Computed values

Compound, Symmetry, System, Theory, Remark, Result
wurtzite AlN with Ca on 8.33% of the cation sites and Zr on 8.33% of the cation sites, -, "(0001) film at -3% biaxial strain, one quasi-random Al40Ca4Zr4N48 cell", DFT-PBEsol, not checked against measurements, a lattice parameter 3.117 Å; c-axis lattice parameter 5.171 Å
La4As3, I-43d, -, DFT (r2SCAN), "without dispersion, so weakly bound layers or chains may lie too far apart", unit-cell parameter a 9.228 Å
polar o-Hf0.5Zr0.5O2 with 6.25% of the cations replaced by Er and 1.56% of the O sites left vacant as compensation, -, "(001) thin film under -2% biaxial strain, one quasirandom Hf15Zr15Er2O63 supercell", DFT-PBEsol, not checked against measurements, a lattice parameter 5.147 Å; b-axis length 4.948 Å; c-axis lattice parameter 5.154 Å
wurtzite AlN co-doped with In (12.5% of cation sites) and Y (12.5% of cation sites), -, "no applied stress, one SQS realization with cell contents Al36In6Y6N48", r²SCAN+rVV10, not checked against measurements, a lattice parameter 3.243 Å; c-axis lattice parameter 5.146 Å
"h-BN-like Al0.75Sc0.25N with 16.7% Y substitution on the cation sublattice, layers constrained to be planar", -, "no applied stress, one SQS realization with cell contents Al28Sc12Y8N48", r²SCAN+rVV10, not checked against measurements, a lattice parameter 3.509 Å; c-axis lattice parameter 4.439 Å
"h-BN-like Al0.67Sc0.33N with 8.33% B substitution on the cation sublattice, layers constrained to be planar", -, "ε_xx = ε_yy = -3% referred to the wurtzite phase's (0001) plane, one SQS realization, Al28Sc16B4N48", DFT (r2SCAN), not checked against measurements, a lattice parameter 3.150 Å; c-axis lattice parameter 4.942 Å
polar orthorhombic (Pca21) HfO2 with Cr on 12.5% of the cation sites and compensating vacancies on 3.12% of the O sites, -, "stress-free, one quasi-random Hf28Cr4O62 cell", hybrid DFT (HSE06), not checked against measurements, a lattice parameter 5.220 Å; b-axis length 5.006 Å; c-axis lattice parameter 5.059 Å
zinc blende Al0.83Sc0.17N doped with 4.17% Lu on the cation sites, -, "no applied stress, one SQS realization with cell contents Al38Sc8Lu2N48", DFT (LDA), not checked against measurements, a lattice parameter 4.448 Å
polar o-ZrO2 with 6.25% of the cations replaced by Co and 3.12% of the O sites left vacant as compensation, -, "no applied stress, one SQS realization with cell contents Zr30Co2O62", r²SCAN+rVV10, not checked against measurements, a lattice parameter 5.251 Å; b-axis length 5.055 Å; c-axis lattice parameter 5.103 Å
LuNi2Ge2, #139, -, RPBE, -, unit-cell parameter a 4.0657 Å; c-axis lattice parameter 9.8723 Å
TiO2 in the rutile structure with La on 1 of the Ti sites and H on 1 of the interstitial sites in 16 formula units, -, "lowest-energy configuration found, relaxed to zero stress, space group P1, parent rutile axes with a ≤ b", DFT (LDA), not checked against measurements; the rutile cell is partly reconstructed; the rutile cell can't hold a distortion that may lower it, unit cell parameter a 4.543 Å; cell length b 4.640 Å; c-axis lattice constant 2.982 Å; volume per f.u. 31.43 Å3; largest departure of a unit-cell angle from 90° 0.9 °
cubic zinc-blende GaN with 4.17% of the cations substituted by Mg and 4.17% by Zr, -, "no applied stress, one SQS realization with cell contents Ga44Mg2Zr2N48", DFT (LDA), not checked against measurements, a lattice parameter 4.485 Å